* hydroxylated α-Al$_2$O$_3$(0001) surface with 15.3 bridging OH groups per nm², band of the O-H stretch of OH bonded to two Al (the higher in wavenumber of 2 such; 2 modes per cell) at the reacting site before the step O-H* + Hf(MeCp)2Me(OMe) → O-Hf(MeCp)2(OMe)* + CH4, simulation cell of 1.4 nm²: rev-vdW-DF2 mean length of the bonds involved in the stretch 0.968 Å
* H/Ge(110) (H-capped everywhere but the reacting site), band of the Ge-H stretch of GeH bonded to three Ge (2 modes per cell) at the reacting site after the step AsH3(g) → AsH2* + H* (at two bonded surface atoms (bare Ge and bare Ge)), simulation cell of 1.4 nm²: rev-vdW-DF2 (remark: the product may have lower forms) mean length of the bonds involved in the stretch 1.560 Å
* β-Si$_3$N$_4$(0001) with NH$_2$ and NH coverages of 6.0 and 6.0 nm⁻², band of the symmetric N-H stretch of NH2 bonded to Mo (one mode per cell) at the reacting site after the step N-MoCl4* + NH3 → N-MoCl3(NH2)* + HCl (earlier: MoCl5 binds at N-H and loses Cl as HCl; one surface proton had also moved), simulation cell of 1.5 nm²: r²SCAN+rVV10 (remark: the product may have lower forms) mean length of the bonds involved in the stretch 1.013 Å, bond-parallel Cartesian force constant k$_∥$ between the two bonded atoms 41.4 eV/Å²
* otherwise H-terminated Si(001)-2×1, band of the symmetric B-H stretch of BH2 bonded to Ge and Si (one mode per cell) at the reacting site after the step B2H6(g) → BH3* + BH3(g) (at the two atoms of one dimer (bare Si and bare Ge)), simulation cell of 2.4 nm²: DFT-PBEsol (remark: the product may have lower forms) mean length of the bonds involved in the stretch 1.208 Å
* OH/H$_2$O-terminated AlN(0001) (3:1 ratio, all surface Al atoms capped), band of the O-H stretch of hydrogen-bonded OH bonded to Al (one mode per cell), simulation cell of 1.0 nm²: rev-vdW-DF2 (remark: the slab has an unscreened polarization field) mean length of the bonds involved in the stretch 0.981 Å
* α-cristobalite SiO2(101) with 4.9 single silanols per nm², band of the C-C stretch of CH bonded to two C and Hf (mixed with the bend of CH bonded to two C and Hf; the highest in wavenumber of 3 such; 2 modes per cell) at the reacting site after the step O-H* + Hf(MeCp)2Me(OMe) → O-Hf(MeCp)2(OMe)* + CH4, 1.6 nm² cell: rev-vdW-DF2 (remark: the product may have lower forms) mean length of the bonds involved in the stretch 1.421 Å
* Ru(0001) (clean), band of the symmetric C-H stretch of CH2 bonded to C and S (one mode per cell) at the reacting site after the step EtSH → SEt* + H* (EtSH dissociates at a bond to H), simulation cell of 1.0 nm²: DFT-PBEsol (remark: the product may have lower forms) mean length of the bonds involved in the stretch 1.103 Å
* bare monoclinic HfO2(-111), band of the Mo-O stretch of O bonded to two Hf and Mo (one mode per cell) at the reacting site after the step MoO2Cl2 → MoO2Cl* + Cl*, 1.3 nm² cell: rev-vdW-DF2 (remark: the product may have lower forms) mean length of the bonds involved in the stretch 1.855 Å
* otherwise H-covered 4H-SiC(11-20), band of the Si-H stretch of SiH bonded to three C (the higher in wavenumber of 2 such; 2 modes per cell) at the reacting site after the step SiH4(g) → SiH3* + H* (at two bonded surface atoms (bare Si and bare C)), 1.1 nm² cell: DFT-PBEsol (remark: the product may have lower forms) mean length of the bonds involved in the stretch 1.500 Å